Calculated properties

At the DFT (r2SCAN) level, SrZn2Cl4F2 (space group C2/m, monoclinic) (remark: doubtful: the cell and its end members may not have kept one structure) shows a formation energy referenced to the C2/m phases of SrZn2F6 and SrZn2Cl6 of 36.36 meV per atom.
At the DFT (r2SCAN) level, tantalum vanadium nitride (TaVN2) (space group Pmm2, orthorhombic) shows a density of electronic states g(E) within roughly 0.2 eV on either side of the Fermi level of 0.070 states/eV per atom.